compound & space group & case & method & remark & result \\
\hline
CoCs$_2$Pd$_2$S$_4$ & Fmmm, #69 & - & LDA+U & - & largest spin moment on one atom 2.384 μB \\
F$_6$NaRu & R$\bar{3}$, #148 & +1% biaxial strain in the (0001) plane, other dimensions held & r²SCANh & - & largest spin moment on one atom 2.250 μB \\
Br$_2$Cl$_4$Li$_2$Re & P$\bar{1}$, #2 & - & PBEsol+SOC & not the ground state & largest spin moment on one atom 2.197 μB; largest orbital moment on one atom, in size 0.058 μB \\
Cd$_2$I$_6$Mn & P$\bar{3}$1m, #162 & - & LDA & - & largest spin moment on one atom 4.275 μB \\
MnO$_3$Sr$_2$ & Immm, #71 & +0.5% uniaxial strain along [010] & HSE06 & doubtful: the k-mesh, or the interpolation on it, may be too coarse & largest spin moment on one atom 3.467 μB \\
Br$_2$DyH & P6$_3$/mmc, #194 & - & r²SCAN+D3(BJ) & - & largest spin moment on one atom 4.853 μB \\
EuGe$_3$Pd & I4mm, #107 & - & PBEsol & - & largest spin moment on one atom 6.755 μB \\
AlCoMn$_2$ & F$\bar{4}$3m, #216 & +1% uniaxial strain along [001], other dimensions held & HLE17 & - & largest spin moment on one atom 3.774 μB \\